DFT results

ordered SnZnSe1.5Te0.5 in Cm by DFT-LDA (remark: doubtful: the gap is so narrow that the bands may be inverted) -> electron band mass 0.21 m₀
MgHgZn2O4 in P3m1 by HSE03 -> electron band mass 0.25 m₀
KMgBiBr6 in P312 by DFT (r2SCAN) (remark: doubtful) -> electron band mass 1.03 m₀
ordered Cd0.25Hg0.25Zn0.5Te0.5Se0.5 in Cm by TASK -> electron band mass 0.11 m₀
MgB2C2 in I4/mcm by DFT (r2SCAN) -> electron band mass 0.30 m₀
Fr3OBr in P6_3/mmc by DFT (r2SCAN) -> electron band mass 0.29 m₀
Ba2CaB2Se4O2 in P-1 by HLE16 (remark: doubtful) -> electron band mass 1.19 m₀
In3Al3GaSbAs6 in Cm by hybrid DFT (HSE06) -> electron band mass 0.07 m₀
Na2MoF5 in P4/mmm by DFT-LDA (remark: not the ground state; doubtful: the gap is so narrow that the bands may be inverted) -> electron band mass 0.60 m₀
ordered Cs0.5Rb1.5S in P-4m2 by r2SCAN-L -> electron band mass 0.36 m₀
ordered AlP0.8As0.2 in Imm2 by optB88-vdW (remark: doubtful) -> electron band mass 0.33 m₀
ScGaAlN3 in I4mm by vdW-DF-C09 (remark: doubtful) -> electron band mass 0.26 m₀
SrCd2TeO6 in R-3 by DFT (PBEsol) -> electron band mass 0.28 m₀
LiAgS in Cmme by DFT (PBEsol) -> electron band mass 0.41 m₀
GaVO4 in I-4 by GAM -> electron band mass 1.88 m₀
Zn2OS in Pmmn by DFT-LDA -> electron band mass 0.57 m₀